DFT results

[r²SCAN] oxygen vacancy (V_O) in amorphous InGaZnO₄ quenched at 3 K/ps, Δμ = 0 relative to ½O₂, E_F = CBM, sample 1 with 168 atoms (remark: a learned potential made the glass; not checked against measurements): ΔE_f of the most stable configuration among the sites, q = 0 = 2.87 eV